Computed values

Sr2GaGeN (P21/m) / r2SCAN / average on-site force constant of Sr: 81 N/m / average on-site force constant of Ga: 179 N/m / average on-site force constant of Ge: 103 N/m / average on-site force constant of N: 139 N/m
rhombohedral NdOF / r2SCAN / average on-site force constant of Nd: 227 N/m / average on-site force constant of O: 164 N/m / average on-site force constant of F: 86 N/m
Na3BN2 (P2_1/c) / r2SCAN / average on-site force constant of Na: 57 N/m / average on-site force constant of B: 561 N/m / average on-site force constant of N: 324 N/m
Mn3VO8 (manganese vanadium oxide) (Cmc2_1) / r2SCAN+U / average on-site force constant of Mn: 444 N/m / average on-site force constant of V: 312 N/m / average on-site force constant of O: 235 N/m
Mg2ScTaO6 (magnesium scandium tantalum oxide) (R3) / r2SCAN / average on-site force constant of Mg: 165 N/m / average on-site force constant of Sc: 267 N/m / average on-site force constant of Ta: 532 N/m / average on-site force constant of O: 219 N/m
Ba2SnSb2 (Cmc21) / r2SCAN+rVV10 / average on-site force constant of Ba: 52 N/m / average on-site force constant of Sn: 87 N/m / average on-site force constant of Sb: 75 N/m
MoSI (F-43m) / r2SCAN / average on-site force constant of Mo: 367 N/m / average on-site force constant of S: 212 N/m / average on-site force constant of I: 92 N/m
AlRuO4 (aluminum ruthenium oxide) (P2_1/c) / r2SCAN / average on-site force constant of Al: 253 N/m / average on-site force constant of Ru: 571 N/m / average on-site force constant of O: 260 N/m